First-principles data

We ran r²SCAN+rVV10 with HSE06 band edges on a Tl(0001)/La₂O₃(0001) stack and found that its Schottky barrier Φn is 1.92 eV.
We ran r²SCAN with HSE06 band edges on ZrIr2 on α-Ga2O3(0001) (remark: this method failed its lab check) and found that its Schottky barrier Φn is 0.33 eV and its Schottky barrier Φp is 4.30 eV.
When 1L-α-In₂Se₃ (tetrahedral In down) on a Bi(01-12) electrode is calculated with r²SCAN+rVV10 with HSE06 band edges (remark: this method failed a lab check: a barrier's change between two contacts, against spectra), the Schottky barrier Φn is 0.26 eV and the Schottky barrier Φp is 1.277 eV.
When C-for-Si substitution at the TiSi₂(111)/Si(001) interface, TiSi₂ in the C54 phase (1.12×10¹⁴ per cm²) is calculated with HSE06 (remark: another sort of site lies lower; a lone dopant may differ; an idealized interface; the same calculation in r2SCAN failed its lab check), the electron Schottky barrier height is 0.47 eV and the Schottky barrier height for holes is 0.68 eV.
We ran r²SCAN with HSE06 band edges on TiSi₂ on top of Si(001), with interfacial Zn (remark: this method failed its lab check) and found that its Schottky barrier Φn is 0.56 eV and its Schottky barrier Φp is 0.56 eV.
When MgAg on GaN(10-10) is calculated with r²SCAN with HSE06 band edges (remark: this method failed its lab check), the Schottky barrier Φn is 1.22 eV and the Schottky barrier Φp is 1.93 eV.
We ran r²SCAN+rVV10 with HSE06 band edges on Pm-3n W(100) on P42/mnm MgF2(110) (remark: this method failed a lab check: a barrier's change between two metals on one substrate) and found that its Schottky barrier Φn is 2.48 eV and its Schottky barrier Φp is 7.16 eV.
We ran r²SCAN with HSE06 band edges on HfRh on top of β-Ga₂O₃(001) (remark: this method failed its lab check) and found that its Schottky barrier Φn is -0.08 eV and its Schottky barrier Φp is 4.26 eV.
We ran r²SCAN+rVV10 with HSE06 band edges on an orthorhombic PtSi(011)/rhombohedral CaPtF₆(01-12) stack (remark: this method failed a lab check: a barrier's change between two metals on one substrate) and found that its Schottky barrier Φn is 1.90 eV and its Schottky barrier Φp is 2.75 eV.
We ran r²SCAN with HSE06 band edges on Cd on AlGaSb2(110) (remark: this method failed a lab check: a barrier's change between two contacts on one III–V crystal; this method failed a lab check: a barrier's change between two nitrides or other such compounds on Si or Ge) and found that its Schottky barrier Φn is 0.65 eV and its Schottky barrier Φp is 0.20 eV.
When a hexagonal Ho(0001)/hexagonal WS₂(0001) stack is calculated with r²SCAN+rVV10 with HSE06 band edges (remark: this method failed a lab check: a barrier's change between two metals on one substrate; 4f levels left out), the Schottky barrier Φn is 0.55 eV and the Schottky barrier Φp is 0.95 eV.
We ran r²SCAN with HSE06 band edges on PtPb₄ on top of Ge(111) (remark: this method failed its lab check) and found that its Schottky barrier Φn is 0.62 eV and its Schottky barrier Φp is 0.03 eV.